Calculated properties

* α-cristobalite SiO2(101) with 4.9 single silanols per nm², reaction O-MoCl4* + H2O + H2O → O-MoCl3(OH)* + HCl + H2O (co-reactant's ligand exchange; following O-H* + MoCl5 → O-MoCl4* + HCl; the grafted Mo is bonded to one O of the surface), 1.63 nm² cell: HSE06-D3(BJ)//r²SCAN+rVV10 (remark: not checked against measurements) coadsorption energy E_co-ads of both molecules before they react, negative if bound -1.34 eV, reaction energy ΔE, separated reactants → separated products 0.15 eV, pre-desorption reaction energy, from separated reactants to adsorbed products -0.65 eV, E(both gaseous products desorbed) − E(both adsorbed) 0.80 eV